{"formula": "MgGa2GeN4", "sg": "I-42m, tetragonal", "xc": "DFT (r2SCAN)", "root mean square atomic displacement (Mg, ∥ c, 298 K) [Å]": 0.073, "u_rms of Mg perpendicular to c at 298 K [Å]": 0.066, "root mean square atomic displacement (Ga, ∥ c, 298 K) [Å]": 0.061, "u_rms of Ga perpendicular to c at 298 K [Å]": 0.059, "root mean square atomic displacement (Ge, ∥ c, 298 K) [Å]": 0.054, "u_rms of Ge perpendicular to c at 298 K [Å]": 0.055}